With r²SCAN, we obtain for an O atom (bonded to 1 In, 1 Ga and 1 Zn; 2.85 Å from the defect) at an O vacancy holding one H (charge +1; as H on metal; the missing O was bonded to 1 Ga and 3 Zn; nearest metals Zn at 1.8 Å, Zn at 1.8 Å, Zn at 2.7 Å, Zn at 2.9 Å and Ga at 2.9 Å) in amorphous In-Ga-Zn-O (In:Ga:Zn = 1:3:6) (remark: such values missed their lab check; a learned potential made the glass; includes a lasting rearrangement of the glass) a ¹⁷O quadrupole coupling constant (C_Q) of 5.75 MHz and an asymmetry parameter η of the electric field gradient tensor of 0.66.